At the DFT-PBEsol level, Ru substituting for Rh at the Σ3 (111)[1-10] symmetric tilt grain boundary in CsCl-type RhAl (one solute atom per 0.61 nm²) (remark: not checked against measurements) shows a minimum segregation energy over all sites, relative to a substitutional site in bulk RhAl (negative if bound) of 0.25 eV.

At the PBE0-D3(BJ) level, the gas-phase reaction Co(CF3)(CO)4 → Co(CF3)(CO)3 + CO (remark: this method missed its lab check; a ground state's spin is unsure) shows a bond dissociation enthalpy at 298 K of 134.0 kJ mol⁻¹ and a reaction entropy at 298 K and 1 bar of 177 J/(mol K).

According to DFT-r2SCAN, substitutional F on the O site in amorphous In-Ga-O (In:Ga = 1:1) (charge -1, as a fluoride ion, with two electrons trapped near it, with F bonded to Ga at 1.92 Å, In at 2.37 Å, In at 2.41 Å) (remark: a learned potential made the glass; in a larger cell the conduction band may take its electrons) has a highest harmonic LVM wavenumber of the defect in a rigid host of 404 cm⁻¹ and an atoms-in-molecules (AIM) charge on that fluorine atom of -0.81 e.

According to optB88-vdW on rev-vdW-DF2 geometries, an ordered monolayer of the carboxylic acid C3H6O2 (R-COOH → RCOO* + ½ H2, R = ethyl) on bare Cu(111) (5.21 molecules per nm², 2 per cell) (remark: not checked against measurements) has a monolayer formation energy per molecule from the uncoated substrate and the vapor (negative values favorable) of -0.88 eV.